First-principles data

## amorphous Al2O3 with 7.2 OH per nm², reaction C2H3O2* + H2 → AcOH + H* at a full inhibitor layer of acetic acid (bound by AcOH + OH* → C2H3O2* + H2O; 5.4 per nm²), 1.11 nm² cell, gas at 10 Pa
transition-state theory on rev-vdW-DF2//r2SCAN+rVV10 results
remark: r2SCAN+rVV10 missed its lab check on layers' densities and losses; one patch of a glass that a learned potential made; the loss may only thin the layer; the reference surface relaxed to a lower form; the slab has a lower form
log10 of the net rate per site in s⁻¹ at 150 °C, ignoring competing reactions: -14.1
log10 of the net rate per site in s⁻¹ at 250 °C, ignoring competing reactions: -10.7
log10 of the net rate per site in s⁻¹ at 350 °C, ignoring competing reactions: -8.6
log10 of the net rate per site in s⁻¹ at 450 °C, ignoring competing reactions: -7.0

## a-SiO2 (4.1 OH/nm²), reaction O-H* + Si3H8 → O-SiH(SiH3)2* + H2, A = 1.45 nm², P = 10 Pa
transition-state theory on rev-vdW-DF2//r2SCAN+rVV10 results
remark: this method missed its lab check on sticking probabilities; one patch of a glass that a learned potential made; the slab has a lower form
log10 of the net rate per site in s⁻¹ at 150 °C, ignoring competing reactions: -11.5
log10 of the net rate per site in s⁻¹ at 250 °C, ignoring competing reactions: -9.6
log10 of the net rate per site in s⁻¹ at 350 °C, ignoring competing reactions: -8.2
log10 of the net rate per site in s⁻¹ at 450 °C, ignoring competing reactions: -7.2

## pristine W(110), reaction AlMe3 → C3H8Al* + H* (by C-H scission; AlMe3 = trimethylaluminium) at a full inhibitor layer of (dimethylamino)trimethylsilane (bound by SiMe3(NMe2) → SiC5H14N* + ½ H2; 2.0 per nm²), A = 1.48 nm², P = 10 Pa
transition-state theory on r2SCAN+rVV10 results
remark: not checked against measurements; from a constrained structure, not a true saddle; other bonds change too; the top may be a constrained point on the way into the layer; with estimated vibrations
log10 of the net rate per site in s⁻¹ at 150 °C, ignoring competing reactions: 1.7
log10 of the net rate per site in s⁻¹ at 250 °C, ignoring competing reactions: 1.4
log10 of the net rate per site in s⁻¹ at 350 °C, ignoring competing reactions: 1.3

## pristine Ru(0001), reaction [C5H7O2]* + Ru(PhEt)(Et-chd) → [C5H7O2]Ru(PhEt)* + Et-chd (Ru(PhEt)(Et-chd) = (1-ethyl-1,4-cyclohexadiene)(ethylbenzene)ruthenium) at a full inhibitor layer of acetylacetone (enol) (bound by Hacac → C5H7O2* + ½ H2; 2.5 per nm²), less one molecule per cell,, A = 1.57 nm², P = 10 Pa
transition-state theory on rev-vdW-DF2//r2SCAN+rVV10 results
remark: not checked against measurements; from a constrained structure, not a true saddle; other bonds change too; the constraint may raise the top; the true top may be higher; with estimated vibrations
log10 of the net rate per site in s⁻¹ at 150 °C, ignoring competing reactions: -16.8
log10 of the net rate per site in s⁻¹ at 250 °C, ignoring competing reactions: -13.6
log10 of the net rate per site in s⁻¹ at 350 °C, ignoring competing reactions: -11.4

## amorphous Si3N4 film surface with NH2 and NH site densities of 4.3 and 4.3 nm⁻², respectively, reaction N-H* + EtI → N-C2H5* + HI (EtI = iodoethane), A = 1.16 nm², P = 10 Pa
transition-state theory on optB88-vdW//r2SCAN+rVV10 results
remark: r2SCAN+rVV10 missed its lab check on sticking probabilities; its edge-sharing tetrahedra may be unusually reactive; one patch of a glass that a learned potential made; the adsorbed product is no minimum; the slab has a lower form
log10 of the net rate per site in s⁻¹ at 150 °C, ignoring competing reactions: -6.8
log10 of the net rate per site in s⁻¹ at 250 °C, ignoring competing reactions: -5.5
log10 of the net rate per site in s⁻¹ at 350 °C, ignoring competing reactions: -4.5
log10 of the net rate per site in s⁻¹ at 450 °C, ignoring competing reactions: -3.8

## amorphous HfO2 with 6.7 OH per nm², reaction [C4H9S]* + Hf(MeCp)2Me(OMe) → Me* + [C4H9S]Hf(MeCp)2(OMe) (Hf(MeCp)2Me(OMe) = methoxo(methyl)bis(methylcyclopentadienyl)hafnium) at a full inhibitor layer of butanethiol (bound by BuSH + OH* → C4H9S* + H2O; 3.3 per nm²), 1.19 nm² cell, gas at 10 Pa
transition-state theory on HSE06-D3(BJ)//r2SCAN+rVV10 results
remark: not checked against measurements; one patch of a glass that a learned potential made; with estimated vibrations
log10 of the net rate per site in s⁻¹ at 150 °C, ignoring competing reactions: -12.1
log10 of the net rate per site in s⁻¹ at 250 °C, ignoring competing reactions: -10.7
log10 of the net rate per site in s⁻¹ at 350 °C, ignoring competing reactions: -9.6

## model ruthenium native oxide, disordered RuO2 on Ru(0001), OH density 3.8 per nm², reaction Ru(tmm)(CO)3 → Ru(tmm)(CO)2* + CO (Ru(tmm)(CO)3 = tricarbonyl(trimethylenemethane)ruthenium) at a full inhibitor layer of bis(dimethylamino)dimethylsilane (bound by SiMe2(NMe2)2 + H* → SiC4H12N* + C2H7N; 1.9 per nm²), A = 1.57 nm², P = 10 Pa
transition-state theory on optB88-vdW//r2SCAN+rVV10 results
remark: not checked against measurements; a spectator ligand has slipped on or left its metal; from a constrained structure, not a true saddle; its electronic state is in doubt; one patch of a glass that a learned potential made; the constraint may raise the top; the true top may be higher; with estimated vibrations
log10 of the net rate per site in s⁻¹ at 150 °C, ignoring competing reactions: -26.2
log10 of the net rate per site in s⁻¹ at 250 °C, ignoring competing reactions: -21.4
log10 of the net rate per site in s⁻¹ at 350 °C, ignoring competing reactions: -18.1

## bare Cu(111), reaction Hf(NMe2)4 → Hf(NMe2)3* + NMe2* (Hf(NMe2)4 = tetrakis(dimethylamido)hafnium) at a full inhibitor layer of iodoethane (bound by EtI → C2H5* + I*; 2.7 per nm²), 1.48 nm² cell, gas at 10 Pa
transition-state theory on r2SCAN+rVV10 results
remark: not checked against measurements; an unconfirmed saddle; the inhibitors move aside, over an unknown barrier; the product can fall back, so it assumes a further step that takes 1 s; with estimated vibrations
log10 of the net rate per site in s⁻¹ at 150 °C, ignoring competing reactions: -21.0
log10 of the net rate per site in s⁻¹ at 250 °C, ignoring competing reactions: -20.5
log10 of the net rate per site in s⁻¹ at 350 °C, ignoring competing reactions: -20.2

## pristine Mo(110), reaction [C4H9S]* + MoOF4 → F* + [C4H9S]MoOF3* at a full inhibitor layer of butanethiol (bound by BuSH → C4H9S* + ½ H2; 5.9 per nm²), A = 1.54 nm², P = 10 Pa
transition-state theory on rev-vdW-DF2//r2SCAN+rVV10 results
remark: not checked against measurements; from a constrained structure, not a true saddle; the adsorbed precursor is ionized, so this holds only at about one per cell; the product can fall back, so it assumes a further step that takes 1 s; the top may be a constrained point on the way into the layer; with estimated vibrations
log10 of the net rate per site in s⁻¹ at 250 °C, ignoring competing reactions: -11.2
log10 of the net rate per site in s⁻¹ at 400 °C, ignoring competing reactions: -11.7
log10 of the net rate per site in s⁻¹ at 550 °C, ignoring competing reactions: -12.0

## p(2×2) asymmetric-dimer structure of clean Si0.5Ge0.5(100), reaction SiCl4 → SiCl3* + Cl*, A = 1.22 nm², P = 10 Pa
transition-state theory on HSE06-D3(BJ)//r2SCAN+rVV10 results
remark: r2SCAN+rVV10 missed its lab check on sticking probabilities; a by-product's leaving isn't counted; a lower path may exist; one random arrangement of the alloy; the saddle covers only part of the step; with estimated vibrations
log10 of the net rate per site in s⁻¹ at 150 °C, ignoring competing reactions: 2.2
log10 of the net rate per site in s⁻¹ at 250 °C, ignoring competing reactions: 2.0
log10 of the net rate per site in s⁻¹ at 350 °C, ignoring competing reactions: 1.9
log10 of the net rate per site in s⁻¹ at 450 °C, ignoring competing reactions: 1.8

## TiN (100), bare, reaction C4H9S* + H2O → BuSH + OH* at a full inhibitor layer of butanethiol (bound by BuSH → C4H9S* + ½ H2; 5.6 per nm²), A = 1.78 nm², P = 10 Pa
transition-state theory on optB88-vdW//r2SCAN+rVV10 results
remark: r2SCAN+rVV10 missed its lab check on layers' densities and losses; includes a rearrangement of the surface; the loss may only thin the layer
log10 of the net rate per site in s⁻¹ at 150 °C, ignoring competing reactions: 4.6
log10 of the net rate per site in s⁻¹ at 250 °C, ignoring competing reactions: 4.7
log10 of the net rate per site in s⁻¹ at 350 °C, ignoring competing reactions: 4.6
log10 of the net rate per site in s⁻¹ at 450 °C, ignoring competing reactions: 4.5

## a-TiO2 (4.1 OH/nm²), reaction Hf(OiPr)4 → Hf(OiPr)3* + OiPr* (Hf(OiPr)4 = tetraisopropoxohafnium), A = 1.46 nm², P = 10 Pa
transition-state theory on r2SCAN+rVV10 results
remark: this method missed its lab check on sticking probabilities; a lower path may exist; one patch of a glass that a learned potential made; the product can fall back, so it assumes a further step that takes 1 s
log10 of the net rate per site in s⁻¹ at 150 °C, ignoring competing reactions: -6.4
log10 of the net rate per site in s⁻¹ at 250 °C, ignoring competing reactions: -4.9
log10 of the net rate per site in s⁻¹ at 350 °C, ignoring competing reactions: -3.8
log10 of the net rate per site in s⁻¹ at 450 °C, ignoring competing reactions: -3.1

## Cu2O(100) with 5.6 bridging OH per nm² (a model of copper's native oxide), reaction C3H9OSi* + H* → C3H10OSi at a full inhibitor layer of (dimethylamino)trimethylsilane (bound by SiMe3(NMe2) + H* → SiC3H9* + C2H7N; 2.8 per nm²), 1.43 nm² cell
transition-state theory on rev-vdW-DF2//r2SCAN+rVV10 results
remark: r2SCAN+rVV10 missed its lab check on layers' densities and losses; a lower path may exist; an unconfirmed saddle; with estimated vibrations
log10 of the net rate per site in s⁻¹ at 150 °C, ignoring competing reactions: -12.4
log10 of the net rate per site in s⁻¹ at 250 °C, ignoring competing reactions: -6.4
log10 of the net rate per site in s⁻¹ at 350 °C, ignoring competing reactions: -2.5
log10 of the net rate per site in s⁻¹ at 450 °C, ignoring competing reactions: 0.1

## amorphous MoO3 with an OH density of 4.1 nm⁻², as a model of native Mo oxide, reaction [C6H6N]* + HfCl4 → Cl* + [C6H6N]HfCl3 at a full inhibitor layer of aniline (bound by aniline + OH* → C6H6N* + H2O; 2.7 per nm²), A = 1.46 nm², P = 10 Pa
transition-state theory on HSE06-D3(BJ)//r2SCAN+rVV10 results
remark: not checked against measurements; from a constrained structure, not a true saddle; its electronic state is in doubt; one patch of a glass that a learned potential made; the products lie above the transition state; with estimated vibrations
log10 of the net rate per site in s⁻¹ at 150 °C, ignoring competing reactions: -9.8
log10 of the net rate per site in s⁻¹ at 250 °C, ignoring competing reactions: -6.1
log10 of the net rate per site in s⁻¹ at 350 °C, ignoring competing reactions: -5.1